Calculated properties

Bi$_{2}$BrHoO$_{4}$ (P4/mmm) was studied in r2SCAN meta-GGA, where its B$_{0}$ equals 76 GPa.
Within r²SCAN+rVV10, La4AgTe3 (P2/c) is found to have a (ρλ)_max (worst transport axis) of 50.2 ×10⁻¹⁶ Ω m².